DFT results

Crystal; Space group; System; Functional; Remark; Result
NbBiO₅; Cc; -; DFT (PBE); -; atomic volume 13.4 Å^3/atom
cubic ReO3; Pm-3m; at 5 GPa; optB88-vdW; doubtful; average DOS within approximately ±0.2 eV of the Fermi level 0.216 states/eV per atom
maricite NaMnPO₄; -; -1% biaxial strain in the (100) plane; DFT (PBEsol); not the ground state; "largest atomic spin magnetic moment 4.076 μ_B; total energy per atom referenced to zero strain 0.969 meV/atom; mean in-plane normal stress in the tension-positive convention -1.319 GPa"
In₂Ga₂SeTe₃; Fmm2; +1.5% uniaxial strain along [010]; SevenNet-l3i5 (machine-learned potential); -; atomic volume 30.9 Å^3/atom
GaAlSb₂; Pmc2₁; -; r2SCAN meta-GGA; -; theoretical minimum direct band gap 0.808 eV
InVC2; R3m; -; PET-OMat-S (machine-learned potential); -; "C44 28.56 GPa; ν_VRH 0.360; polycrystalline longitudinal sound velocity 5.795 km/s; isotropic aggregate V_S 2.707 km/s; Θ_D (elastic) 375.4 K"
WMo2S6; Cm; +0.75% uniaxial strain along [010]; GFN1-xTB (tight binding); -; "total energy per atom referenced to zero strain 0.487 meV/atom; uniaxial normal stress (compression negative) 1.164 GPa"
Cs₂InBiCl₆; P4/mmm; +1.5% shear strain between [110] and [001]; DFT (PBEsol); -; "average nearest-neighbour interatomic distance 2.928 angstrom; minimum distance from Cl to its nearest neighbors 2.709 angstrom; largest Cl–ligand distance in the first coordination shell 2.819 angstrom"
In₄PN₃; P4̄3m; -; WC; -; theoretical VBM–CBM gap 0.00 eV
CoNi₂Ru; Cmmm; -; DFT (PBE); -; formation energy per atom 0.12 eV per atom
Al₅PAs₄; R3m; -1% biaxial strain in the (0001) plane; revTPSS; -; atomic volume 22.1 Å^3/atom
Fe₂PtNi; P2/m; -; RPBE; -; magnetization M 1.64 μ_B/atom